First-principles data

| Formula | Case | Method | Remark | log10 of the rate constant in s⁻¹ for passage from the adsorbed state through the TS at 25 °C | log10 of the rate constant in s⁻¹ for passage from the adsorbed state through the TS at 250 °C | log10 of the rate constant in s⁻¹ for passage from the adsorbed state through the TS at 600 °C |
|---|---|---|---|---|---|---|
| a-SiO2 (4.1 Si-CH3/nm²) | etch step (*O)2Si(CH3)2 + HF(g) + H2O(g) → (*O)2SiF(CH3) + CH4(g) + H2O(g) (HF replacing CH3, with H2O as the proton's relay), at the Si that starts bonded to O at 1.64, O at 1.65, C at 1.84 and C at 1.85 Å, whose 1.85 Å bond breaks, 1.45 nm² cell | transition-state theory on HSE06-D3(BJ)//r2SCAN+rVV10 | r2SCAN+rVV10 missed its lab check on barriers; may include the release of crowding strain; one patch of a glass that a learned potential made; one site of one small amorphous model | -27.4 | -11.3 | -2.7 |